When LaSiGeNbO<sub>8</sub> (I-4m2) is calculated with SevenNet-0 (machine-learned potential), the formation energy per atom is -2.51 eV atom⁻¹.

We ran WC on AlScGaIn<sub>3</sub>N<sub>6</sub> (Cm) (remark: doubtful: it includes the strain energy of another functional's geometry) and found that its formation energy per atom is -0.55 eV atom⁻¹.

When Mo<sub>2</sub>TaN<sub>3</sub> (R32) is calculated with RPBE, the formation energy per atom is -0.44 eV atom⁻¹.

When ordered In<sub>0.4</sub>Ga<sub>0.6</sub>Sb (Imm2) is calculated with r2SCAN, the formation energy per atom is -0.22 eV atom⁻¹.

Experimentally, HfO2 (P21/c) has a formation enthalpy of -1144.7 kJ/mol (monoclinic, 298 K). We ran MACE-MPA-0 (machine-learned potential) on monoclinic HfO2 (P21/c) and found that its formation energy per atom is -3.73 eV atom⁻¹.

We ran PBEsol on a sheet of W2Zr2S6TeSe and found that its formation energy per atom is -0.93 eV atom⁻¹.

When ZrHfSr<sub>2</sub>S<sub>5</sub>O (Cm) is calculated with PBE (remark: doubtful: it includes the strain energy of another functional's geometry), the formation energy per atom is -1.99 eV atom⁻¹.

We ran r²SCAN+D3(BJ) on Cs2LiSbBr6 (Amm2) (remark: doubtful: it includes the strain energy of another functional's geometry) and found that its formation energy per atom is -1.60 eV atom⁻¹.

We ran PBE on NbTaHf<sub>2</sub>C<sub>4</sub> (C2/m) and found that its formation energy per atom is -0.84 eV atom⁻¹.

When an ultrathin sheet of MoTaSe<sub>4</sub> (Cm) (1L nanosheet) is calculated with MS2 (remark: doubtful: it includes the strain energy of another functional's geometry), the formation energy per atom is -0.74 eV atom⁻¹.

When HfZrN2 (P-6m2) is calculated with rSCAN (remark: doubtful: it includes the strain energy of another functional's geometry), the formation energy per atom is -1.98 eV atom⁻¹.

When an ultrathin sheet of BiTeI (P3m1) (1L nanosheet) is calculated with PBE+D3(BJ), the formation energy per atom is -0.40 eV atom⁻¹.

When NbSTe (R3m) is calculated with PBE+D3(BJ), the formation energy per atom is -0.76 eV atom⁻¹.

When Co<sub>2</sub>SrAs<sub>2</sub> (I4/mmm) is calculated with r2SCAN (remark: doubtful: it includes the strain energy of another functional's geometry), the formation energy per atom is -0.63 eV atom⁻¹.

We ran PET-OMat-S (machine-learned potential) on MoTi<sub>3</sub>N<sub>2</sub> (Imm2) and found that its formation energy per atom is -1.10 eV atom⁻¹.

We ran PBEsol on ScInO3 (R-3) and found that its formation energy per atom is -2.61 eV atom⁻¹.